Within HSE06, Pt substituting for Si (6-fold site) in gamma-Si3N4 [Fd-3m] (16.7% Pt) is found to have a computed widest DOS gap near the Fermi level E_F of 3.595 eV and a computed occupied-unoccupied gap of 3.595 eV. In the lab, undoped Si3N4 (c (cubic), Fd-3m) shows a band gap of 4.8 eV.

Within r2SCAN, a neutral Sc vacancy defect in tetragonal ScSbO4 [No. 109] (supercell of 24 atoms) is found to have a net μ_spin per cell of 3 μ_B and a largest on-site spin moment of 0.705 μ_B.

Within HSE12, the (11-20) surface of trigonal FeCo6Pd [No. 156] (thickness t = 3.8 Å) (remark: doubtful: the run may have ended in a false, metastable or unconverged electronic or spin state) is found to have a density of states within about 0.2 eV of the Fermi energy of 0.114 states/eV per atom and a spin polarization ratio near the Fermi energy of 38.64 %.

Within HSE06, Sr substituting for Lu (site 2 of 3) in La2YLu3O9 [P3m1] (1 in 9) is found to have a computed widest DOS gap near the Fermi level E_F of 5.056 eV, a computed occupied-unoccupied gap of 0.000 eV, a net μ_spin per cell of 1 μ_B and a largest on-site spin moment of 0.192 μ_B.

Within OFR2, substitutional Sc on the Ca site in hexagonal CaPt3Al2 [No. 191] (doped with 25% scandium) (remark: doubtful) is found to have a density of states within about 0.4 eV of the Fermi energy of 0.331 states/eV per atom.

The (10-11) surface of Ta6NbCo6 [R-3m] (12.6 Å film) was studied in MACE-MPA-0 (machine-learned potential), where its surface energy γ equals 2.72 J m-2.

Within HSE06+D3(BJ), a freestanding sheet of monoclinic NiTa2Se6 [No. 12] (1L nanosheet) (remark: doubtful) is found to have a vacuum work function of 5.23 eV.

A neutral Co vacancy defect in tetragonal NbCo2Pt [No. 123] (pure-element reservoirs, 32-atom supercell) was studied in MACE-MPA-0 (machine-learned potential), where its formation energy equals 1.64 eV.

Mn2Al5 [R-3m] was studied in PBEsol, where its a equals 4.175 Å and its cell length c equals 18.57 Å.

The (010) surface of monoclinic zirconium ditelluride (ZrTe2) [No. 12] (thickness t = 5.8 Å) was studied in optB88-vdW, where its density of states within about 0.2 eV of the Fermi energy equals 0.520 states/eV per atom.

Within HSE06, the (110) surface of tetragonal AgSn4Se5 [No. 87] (thickness t = 13.0 Å) is found to have a density of states within about 0.2 eV of the Fermi energy of 0.286 states/eV per atom.

Pt6PdAl [P4/mmm] was studied in r2SCAN, where its density of states within about 0.4 eV of the Fermi energy equals 0.879 states/eV per atom.

Within PBEsol, orthorhombic Nb4CoRh3 [No. 42] is found to have a computed band gap of 0.00 eV.

trigonal Sr3HfAl2O9 [No. 164] was studied in PBEsol, where its formation energy equals -2.93 eV atom⁻¹.

Within r2SCAN, monoclinic Hf2Fe2Cu [No. 15] is found to have a density of states within about 0.4 eV of the Fermi energy of 0.942 states/eV per atom.

tetragonal Ir8Co [No. 139] was studied in PBEsol+DMFT, where its largest screened d-shell local moment in the paramagnetic phase equals 0.322 μ_B and its maximum equal-time d-shell moment equals 1.546 μ_B.

Within r2SCAN+SOC, the (010) surface of orthorhombic UReB4 [No. 65] (thickness t = 4.6 Å) is found to have a vacuum work function of 3.31 eV.

Pb6S2Te3Se [Cm] was studied in HSE06, where its computed band gap equals 0.87 eV.

Neutral H in an interstitial position in orthorhombic Sc5Ge3 [No. 69] (Ge-rich limit, 32-atom supercell) was studied in LDA (remark: doubtful: it includes the strain energy of another functional's geometry), where its formation energy equals -1.49 eV.

orthorhombic LuScMn4C4 [No. 22] was studied in SOGGA11, where its formation energy equals -0.51 eV atom⁻¹.

monoclinic Ba2Mg2Ga [No. 15] was studied in HISS, where its computed band gap equals 0.00 eV.

Within PBEsol+D3, the (010) surface of monoclinic ordered In0.5Ga0.5P0.5Sb0.5 [No. 8] (thickness t = 8.5 Å) is found to have a computed band gap of 1.05 eV.

Substitutional Rh on the W site in tetragonal tungsten trioxide [No. 130] (doped with 12.5% rhodium) was studied in HSE06, where its computed widest DOS gap near the Fermi level E_F equals 0.514 eV, its computed occupied-unoccupied gap equals 0.514 eV, its net μ_spin per cell equals 2.998 μ_B and its largest on-site spin moment equals 1.207 μ_B. Experimentally, WO3 (P21/c) has a band gap of 2.7 eV (n-type).

The (11-20) surface of trigonal TaMo5 [No. 164] (thickness t = 8.9 Å) was studied in rev-vdW-DF2 (remark: doubtful: it includes the strain energy of another functional's geometry), where its surface energy γ equals 3.09 J m-2.

The (100) surface of NiCu [Pnma] (10.5 Å film) was studied in HSE06 (remark: doubtful), where its vacuum work function equals 4.36 eV.

The neutral N self-interstitial in cubic Ti3HfCN3 [No. 221] (supercell of 32 atoms) was studied in HISS, where its density of states within about 0.4 eV of the Fermi energy equals 0.268 states/eV per atom.

A (010)-oriented film of Cs4RuO4 (around 13 Å in thickness, indices relative to the ordered structure's axes, outermost O exchanged for S) was studied in HSE06 (remark: doubtful: the cells may differ in a second way, such as a distortion that only some of them made, so their differences needn't come from the stated change), where its magnetic moment equals 0.11 Bohr magnetons per atom.

monoclinic ordered Fe2Co3Al0.5Ga0.5 [No. 12] was studied in r2SCAN, where its V/N equals 11.4 Å^3/atom.

Within PBEsol, the (010) surface of monoclinic MgMnF4 [No. 15] (thickness t = 10.8 Å) is found to have a largest on-site spin moment of 4.331 μ_B.

The (010) surface of orthorhombic BaHfSe3 [No. 63] (thickness t = 10.7 Å) was studied in HLE16, where its electron affinity equals 4.65 eV.

Within LDA, the (11-20) surface of rhombohedral Cu3Al4 [No. 160] (thickness t = 5.5 Å) (remark: doubtful: it includes the strain energy of another functional's geometry) is found to have a surface energy γ of 1.26 J m-2.

Within HSE06, the (110) surface of tetragonal Ti4CuZn [No. 123] (thickness t = 8.2 Å) (remark: doubtful: it includes the strain energy of another functional's geometry) is found to have a surface energy γ of 2.22 J m-2.